| formula | case | functional | remark | result |
|---|---|---|---|---|
| MoCl5 on unpassivated hexagonal La2O3(0001) | coverage 0.83 per nm², intact | HSE06-D3//r²SCAN+rVV10 | not checked against measurements | E_slab+ads − E_slab − E_ads,free -4.06 eV |
| atomic chlorine adsorbed on the Si-terminated (112) surface of tetragonal WSi2 with 12.1 preadsorbed silicon atoms per nm² | 1.24 nm² cell | RPBE//rev-vdW-DF2 | the same calculation in rev-vdW-DF2 missed its lab check on clean surfaces; the surface itself rearranges | chemisorption or physisorption energy (negative if bound) -2.93 eV; E_ads − E_ads(clean surface), positive if weaker 0.56 eV |
| MoF5 adsorbed on Mo(110) precovered with 10.7 O per nm² | 1.12 nm² cell | rev-vdW-DF2 | this method missed its lab check on clean surfaces; the layer rearranges into a higher form than its reference, and a lower one may exist; an adsorbed state may be short-lived; it may split as it lands; the layer has a lower arrangement that the search missed | chemisorption or physisorption energy (negative if bound) -1.83 eV; E_ads − E_ads(clean surface), positive if weaker 2.17 eV |
| CH3CHNCH3 adspecies on the Al termination of NiAl(100) | - | rev-vdW-DF2 | this method missed its lab check | chemisorption or physisorption energy (negative if bound) -2.46 eV; ΔE_f (vs. CH4(g), NH3(g), H2(g)) 0.99 eV |
| SiH3Cl/C6H6-covered tetragonal MoSi2(112) (Si-terminated, 1.8 C6H6/nm²) | 1.65 nm² cell | rev-vdW-DF2 | this method missed its lab check on clean surfaces | chemisorption or physisorption energy (negative if bound) -0.43 eV |
| Al(CH3)2Cl* on Al-terminated D0₂₃ (tI16) ZrAl3(110) | - | RPBE//rev-vdW-DF2 | the same calculation in rev-vdW-DF2 missed its lab check; some starts fell apart, so it may be short-lived | chemisorption or physisorption energy (negative if bound) -0.60 eV; ΔE_form (ref. Al(s), CH4(g), HCl(g), H2(g)) -0.35 eV |
| acetylacetone (enol) adsorbed on hydroxylated tetragonal SrTiO3(001), SrO-ended, with 3.3 OH that bridge two Sr and 3.3 lattice OH per nm² | coverage 0.83 per nm², intact | r²SCAN+rVV10 | not checked against measurements; the real surface's reconstruction is left out; the surface is metastable, as it has a lower form; at best metastable, as a reacted form is lower in r2SCAN+rVV10; a bond of the surface opens | E_slab+ads − E_slab − E_ads,free -1.35 eV |
| hexamethyldisilazane (HMDS) adsorbed on the bare Pd(111) surface | coverage 0.95 per nm², intact | rev-vdW-DF2 | the same calculation in r2SCAN+rVV10 missed its lab check | E_slab+ads − E_slab − E_ads,free -0.97 eV |
| Ir(hfac)(CO)2 at Ir(100) | hfac: hexafluoroacetylacetonate | rev-vdW-DF2 | this method missed its lab check | chemisorption or physisorption energy (negative if bound) -3.51 eV; formation energy w.r.t. Ir(s) + CH4(g) + H2O(g) + HF(g) + H2(g) 10.65 eV |
| CO on F/H-terminated GaN(10-10) (one F atop every surface Ga, one H atop every surface N) | coverage 1.01 per nm², intact | r²SCAN+rVV10 | not checked against measurements | E_slab+ads − E_slab − E_ads,free -0.29 eV |
| Ru(cod)(CO)3 adsorbed on Ru(0001) precovered with 7.5 O per nm² | 1.59 nm² cell, cod: 1,5-cyclooctadiene | r²SCAN+rVV10//rev-vdW-DF2 | the same calculation in rev-vdW-DF2 missed its lab check on clean surfaces; a ligand is bound by another atom than usual | chemisorption or physisorption energy (negative if bound) -3.57 eV; E_ads − E_ads(clean surface), positive if weaker 1.22 eV |
| adsorbed RuO4 on the hydroxylated (001) surface of monoclinic HfO2, with 7.6 bridging OH groups per nm² | coverage 0.95 per nm², intact | rev-vdW-DF2//r²SCAN+rVV10 | not checked against measurements | E_slab+ads − E_slab − E_ads,free -0.51 eV |